Computed values

crystal; symmetry; system; method; result
HfW₃Pd₄Si₄; No. 6; -; optB86b-vdW; density of states within about 0.4 eV of the Fermi level 0.487 states/eV per atom
SrRhZnIn; R3m; Pt substituting for Rh, 1 in 8; PBEsol; density of states within about 0.4 eV of the Fermi level 0.558 states/eV per atom
Co₂Ni₂Ge₃Si₅; No. 8; iron atom occupying a cobalt lattice site (next to 4 Ge and 4 Si), 16.7% Fe; HSE06; density of states within about 0.4 eV of the Fermi level 0.192 states/eV per atom
MgCu2-type ZrFe₂; -; neutral vacant iron site, 24-atom cell; PBEsol; "density of states within about 0.4 eV of the Fermi level 1.018 states/eV per atom; spin polarisation near the Fermi level -13.61 %; net spin moment of the cell 19.86 μB; largest spin moment on one atom 1.682 μB"